compound	symmetry	case	method	theoretical smallest direct gap [eV]	expt.
platinum(II) sulfide	#131	(110) biaxial strain, ε = -1.6%	SCAN+rVV10	1.021	unstrained PtS (P42/mmc): optical gap 0.8 eV (298 K)